DFT results

Rh$_{3}$Ir$_{2}$ intermetallic (space group P2$_{1}$/m); r2SCAN meta-GGA; work of adhesion to sapphire(0001) by r2SCAN 1.59 J/m²
copper tin telluride (Cu$_{3}$SnTe$_{4}$) (space group I$\bar{4}$2m), partner: sapphire(0001), face: (1 1 2); r2SCAN meta-GGA; work of adhesion to sapphire(0001) by r2SCAN 0.18 J/m²
bcc sodium; r2SCAN meta-GGA; work of adhesion to sapphire(0001) by r2SCAN 1.03 J/m²; energy of the interface with sapphire(0001) by r2SCAN 1.09 J/m²; wetting ratio with sapphire(0001) by r2SCAN 2.20